BaGaBO₃F₂ (P6₃/m) by DFT-r2SCAN => bulk modulus 78 GPa
SnTi₃N (Pm3̄m) by DFT-r2SCAN => bulk modulus 151 GPa
CuLaSb₂ (P4/nmm) by DFT-r2SCAN => bulk modulus 70 GPa
TaZr₃N₂ (R3̄m) by DFT-r2SCAN => bulk modulus 195 GPa
U₂V₂O₁₁ (uranyl pyrovanadate) (P2₁/c) by DFT-r2SCAN => bulk modulus 41 GPa
Be₂MgTe₃ (Cc) by DFT-r2SCAN => bulk modulus 50 GPa
Y₂CS (R3̄m) by DFT-r2SCAN => bulk modulus 110 GPa
Ga₃Pt₈Pr₃ (Immm) by DFT-r2SCAN => bulk modulus 138 GPa
Co9Si4B2 (I-42m) by DFT-r2SCAN => bulk modulus 238 GPa
Pt₅Nb (Cmmm) by DFT-r2SCAN => bulk modulus 262 GPa
Nb₄SiC₃ MAX phase by DFT-r2SCAN => bulk modulus 253 GPa
Co₁₂PrB₆ (R3̄m) by DFT-r2SCAN => bulk modulus 212 GPa